Simulation summary

C3H9ClSn (space group P21/m), at 1 GPa by rVV10 (remark: doubtful) → hole eff. mass (directional harmonic avg.) 2.415 m_0
La8W2Te4SeS (space group C2/m) by PET-OMat-S (machine-learned potential) → E_f -0.96 eV per atom
Cu1 N2 O8 Sr2 (space group C2/m) by optPBE-vdW (remark: doubtful: it includes the strain energy of another functional's geometry) → E_f -1.25 eV per atom
C2 Hf1 Pb2 V3 (space group P3m1) by PET-OMat-S (machine-learned potential) → E_f -0.29 eV per atom
As3 In4 P1 Rb4 (space group P1) by DFT (r2SCAN) → atomic volume 32.8 A^3/atom
CdO (space group Fm-3m), +0.8% biaxial strain in the (001) plane by r2SCAN+D4 → density of states N(E) averaged over approximately E_F ± 0.2 eV 0.053 states/eV per atom
Mn2 W7 (space group P-3m1) by SCAN → net spin moment 0.48 μB/atom
Al5 Ni6 Sn1 (space group Cmmm) by DFT (r2SCAN) → density of states N(E) averaged over approximately E_F ± 0.4 eV 0.390 states/eV per atom